## La3ZnO (Imma)
r2SCAN+rVV10 results
crystal elongation from the Wulff construction: 1.04
degree of flatness of the equilibrium particle shape: 1.008
Wulff area ratio A_{hkl}/A_total for the dominant form: 18 %
average surface energy of the equilibrium crystal shape: 1.09 J/m^2
E_form (5 nm NP): -1.168 eV/atom
sphericity of the Wulff shape: 0.97